rev-vdW-DF2 run on alpha-cristobalite SiO2 (101) surface carrying 4.9 × 10¹⁴ single silanols/cm², band of the O-H stretch of hydrogen-bonded OH bonded to Hf and Si (one mode per cell) at the reacting site after the step O-H* + HfCl4 → O-HfCl3* + HCl, simulation cell of 1.6 nm² (remark: the product may have lower forms) finished: mean length of the stretching bonds = 0.990 Å
r²SCAN run on hydrogen interstitial (H_i) in amorphous InGaZnO4, +1 charge state, OH with O bonded to Zn×2 (2.05/2.09 Å) and In (2.28 Å), d(H···O) = 2.39 Å to the next O (remark: a learned potential made the glass; this method's wavenumbers just missed their lab check) finished: harmonic O-H stretch wavenumber = 3660 cm-1, O-H bond length = 0.971 Å, Bader charge of H = 0.56 e
harmonic transition-state theory on rev-vdW-DF2 run on CHCHC(CCH)CHC* → CHCC(CH)CHC* + CH* on Ru(10-15) (remark: this method missed its lab check on barriers) finished: log10 of the forward rate constant in s⁻¹ (200 °C) = 2.0, log10 of the forward rate constant in s⁻¹ (300 °C) = 4.0, log10 of the forward rate constant in s⁻¹ (400 °C) = 5.4, log10 of the backward rate constant in s⁻¹ (300 °C, per site at unit coverages) = 2.3